Simulation summary

[r2SCAN on r2SCAN+rVV10 geometries] Ru(0001) surface with a 1/4 ML p(2×2) oxygen adlayer in hcp hollow sites, surface Ru atom (bonded to O and 9 Ru, and to N of the adsorbate; 0.9 Å below the adsorbate-free surface's top heavy atom; one of 2 alike) beside intact adsorbed Hf(NEtMe)4, areal coverage of 0.57 per square nanometer: ground-state partial charge on Ru from Bader analysis = 0.28 e, Bader charge of Ru with the core hole (hole charge included) = -0.01 e